Computed values

Formula, System, Method, Remark, log10 of the uptake rate on TiN(100) over that on SiO2 at 150 °C, log10 of the uptake rate on TiN(100) over that on SiO2 at 250 °C, log10 of the uptake rate on TiN(100) over that on SiO2 at 350 °C
clean TiN(100) vs. a-SiO2 with 4.1 OH/nm², "initial uptake of (1-ethyl-1,4-cyclohexadiene)(ethylbenzene)ruthenium after the inhibitor bis(dimethylamino)dimethylsilane (100 Pa; a full layer wherever it stays), precursor pressure of 10 Pa", transition-state theory on r²SCAN+rVV10 (no better than guessing on published processes), "this method missed its lab check on sticking probabilities; first steps on ideal surfaces, not a film's selectivity; one patch of a glass that a learned potential made; the reference surface relaxed to a lower form; the slab has a lower form; this approach missed its lab check on selectivity; uptake on SiO2 is rough; uptake on TiN(100) is rough", 3.5, 3.0, 17.2